We ran r²SCAN+rVV10 on an F atom (in F4Mo; bonded to Mo; one of 3 alike) of reacted MoF6 (split into F4Mo (on Al and O) and 2 × F (on Al)) on clean α-Al₂O₃(0001) slab (coverage 0.73 per nm²) (remark: other products may be lower) and found that its bond length F-Mo is 1.83 Å and its height above the adsorbate-free surface's top heavy atom is 2.2 Å.
When an F atom (bonded to Mo, and to Ir of the surface; one of 3 alike) of intact adsorbed MoF6 on clean (111) surface of iridium (coverage 0.98 per nm²) is calculated with r²SCAN+rVV10 (remark: partly dissociated, with a bond stretched by over 18%), the bond length F-Mo is 2.14 Å, the bond length F-Ir (to the surface) is 2.12 Å and the height above the adsorbate-free surface's top heavy atom is 2.1 Å.
When an F atom (bonded to Mo, and to Cu of the surface; one of 3 alike) of intact adsorbed MoF6 on clean (111) surface of copper (coverage 1.14 per nm²) is calculated with r²SCAN+rVV10, the bond length F-Mo is 1.96 Å, the bond length F-Cu (to the surface) is 2.07 Å and the height above the adsorbate-free surface's top heavy atom is 2.1 Å.
We ran r²SCAN+rVV10 on an F atom (in F4H2MoN; bonded to Mo) of the adsorbed product of the step N-MoF5* + NH3 → N-MoF4(NH2)* + HF (earlier: MoF6 binds at N-H and loses F as HF) on NH₂- and NH-covered beta-phase Si₃N₄(0001) (6.0 and 6.0 per nm², respectively) (coverage 0.67 per nm²) (remark: the product may have lower forms) and found that its bond length F-Mo is 1.93 Å and its height above the adsorbate-free surface's top heavy atom is 3.2 Å.